Calculated properties

Calculations on the (010) surface of MgSbF5 (P21/c) with r2SCAN+rVV10 yield an ionisation energy of 5.82 eV. With r2SCAN, we obtain for a (01-18)-oriented Ni4CdO8 surface (#166) an ionisation energy of 6.37 eV. With r2SCAN, we obtain for a (201)-oriented Nb2YO5N surface (#62) an ionisation energy of 5.48 eV. Calculations on a (001)-oriented Ni3Fe2(SeO3)6·2H2O surface (#2) with r2SCAN+U+rVV10 yield an ionisation energy of 5.93 eV. With r2SCAN+rVV10, we obtain for a (10-14)-oriented BiScB2O6 surface (#148) an ionisation energy of 6.50 eV. Calculations on a (01-11)-oriented Hf2CN4 surface (#164) with r2SCAN yield an ionisation energy of 5.74 eV. With r2SCAN, we obtain for the (010) surface of ZnInGeAs3 (Cm) an ionisation energy of 5.10 eV. Calculations on a (110)-oriented SnCu2K2Te4 surface (#72) with r2SCAN+rVV10 yield an ionisation energy of 4.11 eV. With r2SCAN+rVV10, we obtain for the (120) surface of Ga3SiCN3 (Pmn21) an ionisation energy of 5.42 eV. Calculations on a (100)-oriented LuSmO3 surface (#62) with r2SCAN (remark: 4f levels left out) yield an ionisation energy of 5.58 eV. With r2SCAN, we obtain for a (11-20)-oriented PtBa4O6 surface (#167) an ionisation energy of 2.68 eV. Calculations on the (201) surface of CsTl3Se2 (C2/m) with r2SCAN yield an ionisation energy of 3.28 eV.